Ba2SnS4 (P21/c) | HSE06 | calculated band-gap energy 3.03 eV
Cl48CrK7Rb16Rh8 (P1, No. 1) | r2SCAN | formation energy from the elements -1.69 eV atom⁻¹
Fe7Ga6 (R-3m, No. 166) | r2SCAN | net magnetic moment μ 1.35 μB per atom
Ga26InN27(100) (Fm-3m, No. 225) | r2SCAN | surface energy per unit area 0.74 J m⁻²
Ta4MoFe (Cmmm) | r2SCAN | crystallographic density Dx 14.78 g/cm^3 | signed distance to the hull of all other phases (positive above) 22 meV/atom | atomization energy per atom 7.11 eV atom⁻¹ | density of states at the Fermi energy 0.53 per eV per atom
Zr4Zn2N (Fd-3m) | r2SCAN | ΔE for the lowest-energy site swap of two unlike atoms 1.00 eV
ordered ZnGeAs0.5P1.5 (C2, No. 5) | HSE06 | calculated band-gap energy 1.84 eV
Ba2O6SbSc (Fm-3m, No. 225), neutral antimony vacancy | r²SCAN+rVV10 | change in total cell magnetization due to one vacancy 1 Bohr magnetons